Computed values

With r²SCAN on r²SCAN+rVV10 geometries, we obtain for an m-HfO2 (100) slab in vacuum (P21/c, 6 cation layers) (H2O uptake: 3 per 27 Å² per face) (remark: not checked against measurements) an energy measured from the monoclinic (P21/c) bulk and a reservoir of free H2O at 0 K of -120.1 meV per cation.
Calculations on a free-standing (101) film of 5 cation layers cut from tetragonal (P42/nmc) ZrO2 (indexed on a 3.6 × 3.6 × 5.2 Å cell, with 4 H2O taken up on each face per 45 Å² cell) with PBEsol on r²SCAN+rVV10 geometries (remark: not checked against measurements) yield an energy measured from the monoclinic (P21/c) bulk and a reservoir of free H2O at 0 K of -17.1 meV per cation and an energy of the parent bulk crystal relative to the bulk monoclinic (P21/c) phase of 78.7 meV per cation.
Calculations on an m-Hf0.5Zr0.5O2 (-111) slab in vacuum (P21/c, 5 cation layers) (alternating Hf and Zr planes, 3 H2O adsorbed per 44 Å² cell on each surface) with r²SCAN+rVV10 (remark: not checked against measurements) yield an energy measured from the monoclinic (P21/c) bulk and a reservoir of free H2O at 0 K of -19.9 meV per cation.